Computed values

According to rev-vdW-DF2//r²SCAN+rVV10, the removal of one surface atom as SrF2(g) on hydroxylated, reconstructed tetragonal SrTiO3(001) with a SrO termination, twofold Sr-bridging OH and lattice OH, after adsorbing 1.7 HF per nm² (periodic surface cell, 1.21 nm² in area) (remark: not checked against measurements; an upper bound) has an energy required for removal at the least strongly held site found, any ligands being taken from the surface of 4.19 eV.
According to RPBE on r²SCAN geometries, the point defect Mn_i in W (wolfram) (space group Pm-3n) (remark: not checked against measurements) has an E_sol(Mn) vs. bulk Mn of 4.73 eV.
According to GGA-PBEsol, the band of the antisymmetric Si-N stretch of NH bonded to two Si (one mode per cell) at the reacting site before the step N-H* + HfCl4 → N-HfCl3* + HCl on NH2/NH-terminated β-Si3N4(0001) (6.0 NH2 nm⁻², 6.0 NH nm⁻²) (computational cell 1.5 nm² in area) (remark: such values missed their lab check in r2SCAN+rVV10; less sure, as it couples to atoms that were held) has a harmonic wavenumber of 933 1/cm.
According to LAK on r²SCAN geometries, Ge (Fd-3m) with Zn on 0.781% of the Ge sites (3.4×10²⁰ cm⁻³) (periodic array of neutral dopants, at the undoped r2SCAN lattice, no spin-orbit coupling, conduction band edge taken at L) (remark: not checked against measurements) has a depth of the Fermi level below the VBM (pristine host, same hole density, compensating jellium) of 0.321 eV.
According to PBEsol on HSE06 geometries, the (Be_B + Mg_B) complex in c-boron nitride (charge -1, spin 1/2, about Cs symmetry, nucleus: B with 4 N at 1.49 to 1.58 Å, 1.49 Å from the atom with the most spin, mean of 2 alike) has an isotropic component of the boron-11 hyperfine interaction of -11.5 MHz, an A_dip(¹¹B) (A∥ = A_iso + 2A_dip) of 1.58 MHz, a CQ(¹¹B) of -0.50 MHz and a Voronoi spin population of the atom of 0.001 electrons.
According to r²SCAN-D4//ωB97X-D3(BJ), the gas-phase protolysis MoO2Cl2 + CH3C(O)OH → MoO2(CH3C(O)O)Cl + HCl (remark: the same calculation in ωB97M-V missed its lab check on activation energies) has a singlet TS enthalpy relative to isolated reactants (T = 298 K) of 10.5 kJ/mol.
According to RPBE ΔSCF on r²SCAN+rVV10 geometries, an O atom (bonded to C; O-C 1.17 Å; one of 2 alike) of intact adsorbed Mo(CO)6 on bare Pd(111) slab (0.95 nm⁻² coverage) (remark: not checked against measurements; at best metastable, as a reacted form is lower) has a core-level shift (CLS) of O 1s, after addition of the surface's pre-adsorption work function, with respect to O bound to C in the free hexacarbonylmolybdenum(0) molecule of -3.21 eV.
According to RPBE//r²SCAN+rVV10, the reaction N-H* + Ta(NMe2)5 → N-Ta(NMe2)4* + HNMe2 (first ligand exchange) on TiN(111), with a full layer of NH in the places of the next N (0.93 nm² cell) (remark: r2SCAN+rVV10 missed its lab check on barriers; crowded by its periodic images; includes a rearrangement after desorption; the path was followed in a higher electronic state) has an overall barrier height, largest energy difference between any state and a later, higher one, counting desorption of 4.45 eV.
At the GGA-PBEsol level, (Li, Hf) co-doped layered hexagonal AlN with 12.5% Li and 25% Hf on the cation sites, layers held flat (0 GPa, Al30Hf12Li6N48 quasirandom supercell, single configuration) (remark: not checked against measurements) shows an energy above the wurtzite phase of 8.1 meV per formula unit.
At the ωB97M-V//ωB97X-D3(BJ) level, the gas-phase dissociation CrO2(OH)(OtBu)⁻ → CrO2(OtBu)⁻ + OH (remark: not checked against measurements; the double hybrid and the other functionals disagree) shows a dissociation energy at 0 K of 3.42 eV.
At the PBE0-D3(BJ)/SMD//B3LYP-D4 level, Si-F hydrolysis of Si(SiH3)3-F by H2O (halogen-etched Si cluster model, aqueous) (extra explicit H2O: 6, medium: pure water, mechanism: associative) (remark: this method missed its lab check; in ωB97M-V/SMD it lies below a neighboring minimum, so is no barrier from that side) shows a free energy of TS1 (Si–O formation with H transfer) relative to the isolated reactants at 25 °C of 51.1 kJ/mol.
At the LAK with a full core hole on r²SCAN geometries level, an O atom (neighbours Ga at 1.83 Å (which has 3 O), Ga at 1.98 Å (5 O), Ga at 2.07 Å (5 O); 2.87 Å from the defect) at an O vacancy (charge 0; the missing O was bonded to 2 Ga and 1 Zn; nearest metals Ga at 1.5 Å, Ga at 1.6 Å, Zn at 1.6 Å, Zn at 3.7 Å and Ga at 3.8 Å) in amorphous gallium zinc oxide with an atomic Ga:Zn ratio of 2:1 (remark: such values missed their lab check; a learned potential made the glass) shows an O K-edge absorption onset shift relative to the same atom without the defect of -0.68 eV and a shift in the center of gravity of the O K-edge absorption relative to the same atom without the defect of 0.03 eV.
According to HISS, the point defect Cu_Si in 3C-carborundum (space group F-43m) (total spin moment of 2 μB in the -1 charge state and 1 μB in the -2 charge state) (remark: the spin is unsure; from an extrapolated curve; such barriers missed their lab check, and real ones can be far lower) has a classical thermal barrier for electron capture from the 1D configuration-coordinate model, starting charge state -1 of 0.06 eV.
According to DD-PBE0 on HSE06 geometries, the (Ga_Al + Ge_Al) complex in AlN (aluminium nitride) (charge 0, spin 1/2, about Cs symmetry, nucleus: Al with 4 N at 1.86 to 1.90 Å, 3.16 Å from the atom with the most spin, mean of 2 alike) (remark: this charge is never the stable one) has a ²⁷Al CQ of 2.05 MHz and a Voronoi spin population of the atom of 0.010 electrons.
According to r²SCAN+rVV10, the band of the antisymmetric C-H stretch of CH3 bonded to Si (6 modes per cell) at the reacting site after the step SiMe3(NMe2) → SiMe3* + NMe2* on bare copper (111) substrate (computational cell 0.9 nm² in area) (remark: such values missed their lab check in r2SCAN+rVV10; the product may have lower forms) has a position of the band's lowest-lying mode in the harmonic approximation of 3059 1/cm and a highest harmonic normal-mode frequency within the band of 3089 1/cm.
At the r²SCAN level, an O atom (bonded to 2 In and 2 Zn; 2.70 Å from the defect) at interstitial H (charge -1; as H on metal; nearest metals Zn at 1.6 Å, Zn at 1.7 Å, In at 3.1 Å, In at 3.4 Å and Zn at 3.4 Å) in amorphous In-Ga-Zn oxide (In:Ga:Zn = 5:1:6) (remark: such values missed their lab check; a learned potential made the glass; usually not the lowest form at this charge; includes a lasting rearrangement of the glass) shows an oxygen-17 quadrupolar coupling C_Q of 4.59 MHz and a η (EFG) of 0.58.
According to r²SCAN, a Zn atom (bonded to 5 O; 3.95 Å from the defect) at interstitial H (charge +1; as a hydroxyl; nearest metals Zn at 2.2 Å, Ga at 2.5 Å, Zn at 2.5 Å, Zn at 2.9 Å and Ga at 3.0 Å) in amorphous gallium zinc oxide with an atomic Ga:Zn ratio of 1:2 (remark: not checked against measurements; a learned potential made the glass; without the cell's charged background, about 0.2 eV higher per unit of positive charge; with the core hole its sign may differ) has an initial-state ΔBE(Zn 1s) vs. the Zn mean in the defect-free film of -0.15 eV and a Zn 1s binding energy shift without final-state effects, relative to the same atom in the absence of the defect of 0.01 eV.
According to RPBE//rev-vdW-DF2, the reaction SiBr2N(CH3)2* → N(CH3)2* + SiBr2* on Sc/Si-terminated ScSi(010) (axes c < a < b) (remark: not checked against measurements) has a ΔE of reaction with adsorbates at infinite separation of -0.75 eV.
At the DD-PBE0 on HSE06 geometries level, vanadium incorporated on the gallium sublattice in monoclinic gallium sesquioxide (charge 0, spin 1, on the Ga site with 6 O at a mean 2.00 Å, about Cs symmetry, nucleus: O with 2 Ga at 1.83 to 1.94 Å and 1 V at 1.98 Å, 1.98 Å from the atom with the most spin, mean of 2 alike) shows a Fermi contact hyperfine coupling a_iso of ¹⁷O of 2.42 MHz, an anisotropic part b of the ¹⁷O hyperfine interaction (A∥ = a_iso + 2b) of 1.06 MHz, a ¹⁷O quadrupole coupling constant of 4.22 MHz and a Voronoi spin population of the atom of 0.025 electrons.
At the rev-vdW-DF2 level, a bilayer of GaSe-type In2SeTe (Se-In-In-Te from the bottom) midway between AbbA BaaB and AbbA CbbC stacking (stacking order: bottom → top, anions: uppercase) (remark: not checked against measurements; sensitive to the choice of valence shells) shows a stacking energy relative to AbbA BaaB of 16.22 meV per unit cell and a vertical distance between the nearest atomic planes of adjacent layers of 3.266 Å.
According to ωB97X-D3(BJ), gaseous MgCpCl⁻ (doublet, anion of: chloro(cyclopentadienyl)magnesium) has a zero-point energy EZP of 2.287 eV.
According to r²SCAN with half a core hole, an O atom (of a hydroxyl; neighbours Zn at 2.02 Å (which has 4 O), Zn at 2.06 Å (5 O), Zn at 2.06 Å (4 O); H at 0.975 Å; 0.97 Å from the defect) at interstitial H (charge +1; as a hydroxyl; nearest metals Zn at 2.4 Å, Zn at 2.4 Å, Zn at 2.5 Å, Zn at 2.6 Å and Zn at 2.8 Å) in amorphous gallium zinc oxide with an atomic Ga:Zn ratio of 1:5 (convolved with a 1 eV broadening function, energies calibrated on the observed peak of ZnO) (remark: not checked against measurements; a learned potential made the glass; includes a lasting rearrangement of the glass) has an O K-edge absorption cross section at the 1st of 2 peaks of 1.68 Mb and a σ_peak (O K-edge, 2nd of 2 peaks) of 0.56 Mb.
According to PBEsol on rescaled r²SCAN geometries, an unsupported (100) film with a thickness of 1.1 nm, made of CuAl2 (copper dialuminide) (space group I4/mcm) (atomic layers: 11, termination: Al on both faces, as-cut spacing to next Al layer: 1.09 Å, adsorbate: ordered Cl on top face, coverage: 3.5 atoms/nm²) (remark: not checked against measurements; partly reconstructed from the ideal cut) has an E_ads per Cl atom (vs. ½ Cl2, negative = exothermic, ZPE excluded) of -2.39 eV.
According to HSE06 on r²SCAN geometries, an O vacancy (charge +1) in amorphous In-Ga-Zn oxide (In:Ga:Zn = 1:4:1) (remark: not checked against measurements; a learned potential made the glass; such forms are almost never the stable ones; some sites may ionize in a larger cell) has a total In, Ga and H hyperfine broadening of the ESR signal (1σ), average of 32 sites of 166.2 mT, a minimum standard deviation of the full EPR spectrum due to In, Ga and H hyperfine coupling among 32 sites of 36.6 mT, a maximum standard deviation of the full EPR spectrum due to In, Ga and H hyperfine coupling among 32 sites of 887.9 mT and a 1σ spread over 32 sites in the rms width of the full EPR spectrum due to In, Ga and H hyperfine splittings of 193.4 mT.
According to r²SCAN, Co on a Si site at the Σ5 (210)[001] symmetric tilt grain boundary of CaF2-type NiSi2 (Si substitutional site, 1.3 Å off the boundary plane, 1 solute/1.30 nm²) (remark: not checked against measurements) has an impurity segregation energy with respect to a substitutional lattice site in bulk NiSi2 (negative if bound) of -0.25 eV.
At the DD-PBE0 on HSE06 geometries level, the point defect Co_Hf in HfSiO4 (hafnium(IV) silicate) (space group I4_1/amd) (charge +1, spin 3, about C1 symmetry, nucleus: Hf with 8 O at 2.07 to 2.28 Å, 3.87 Å from the atom with the most spin) (remark: hardly checked against measurements for such a metal; a lower, rearranged state exists; the ground state is unsure; the isotropic part lacks core polarization) shows a Hf-177 isotropic HFCC of -3.10 MHz and a ¹⁷⁷Hf anisotropic hyperfine parameter b (A∥ = a + 2b) of -0.11 MHz.
At the ωB97X-D3(BJ) level, gaseous W(CO)4(PMe3)⁺ (doublet, cation of: tetracarbonyl(trimethylphosphine)tungsten) shows a Hirshfeld charge on W of 0.24 e, a lowest net charge of one carbonyl ligand from Hirshfeld population analysis of 0.05 e, a highest net charge on an individual carbonyl ligand from Hirshfeld population analysis of 0.12 e, a Hirshfeld charge on the PMe3 ligand of 0.48 e, a Hirshfeld Nα − Nβ for the W atom of 0.66 and a minimum Hirshfeld spin population on a single CO ligand of 0.00.
According to r²SCAN+rVV10//rev-vdW-DF2, MoCl5 at Si-terminated MoSi2(112) (tetragonal polymorph) precovered by 6.5 CH3 per nm² (slab area 1.24 × 10⁻¹⁴ cm² per cell) (remark: the layer has a lower arrangement that the search missed; may include a further rebuilding of the surface; a rough estimate, and no saddle; the path's top lies elsewhere) has a penetration energy of the molecule through the preadsorbed layer vs. gas phase of -0.15 eV.
According to HSE06-D3(BJ)//r²SCAN+rVV10, the reaction SiHCl2* → SiCl2* + H* (decomposition of an adsorbed fragment; the group's H moves to a surface Ge atom that is bonded to its site, and its Si atom bonds to a surface Ge atom that is bonded to its site) at neighbouring atoms of two dimers in one row (Ge-SiHCl2 and Ge-H) on otherwise clean Ge(001)-2×1 (2.56 nm² cell) (remark: r2SCAN+rVV10 missed its lab check on barriers; the reference surface relaxed to a lower form) has an energy barrier of 0.86 eV and a barrier for the reverse reaction of 0.73 eV.
At the HSE06-D3(BJ)//r²SCAN+rVV10 level, the etch step (*Ge)2(*SiH)Ge• + COF2(g) → (*Ge)2(*SiH)GeF + COF(g) (the dangling bond taking F from COF2) on hydrogen-passivated Si0.5Ge0.5(100)-2×1 surface with a single H bonded to every dimer atom (simulation box with 1.22 nm² in-plane area) (remark: its k-points omit Γ, so the gap may be too wide; one random arrangement of the alloy) shows a lowest unoccupied eigenvalue of the reacted slab, referenced to the vacuum level, with no gas-phase products present of -3.56 eV.
According to harmonic transition-state theory on optB88-vdW//rev-vdW-DF2, CH2NC* dissociating to CH2* + CN* on Al/Cu-terminated η2 CuAl(001) in the b < c < a axis convention (remark: the same calculation in rev-vdW-DF2 missed its lab check on barriers) has a log10 of the forward rate constant in s⁻¹ at 200 °C of 3.4, a log10 of the forward rate constant in s⁻¹ at 300 °C of 5.3, a log10 of the forward rate constant in s⁻¹ at 400 °C of 6.7 and a log10 of the reverse rate constant in s⁻¹ at 300 °C, per site at unit coverages of -3.2.
At the HSE level, the (Ga_As + S_As) complex in GaAs (gallium monoarsenide) (charge 0, spin 1/2, about C1 symmetry, nucleus: Ga with 1 Ga at 2.43 Å and 3 As at 2.46 to 2.51 Å, 2.43 Å from the atom with the most spin) (remark: sensitive to the k-mesh; the isotropic part lacks core polarization) shows a gallium-69 contact hyperfine constant of 183 MHz and a ⁶⁹Ga anisotropic hyperfine parameter b (A∥ = a + 2b) of 20.6 MHz.